Simulation summary

PBEsol+U+D3(BJ) run on tetragonal YSc2ZnN in P4/mmm, #123 finished: volume = 17.4 Å³ per atom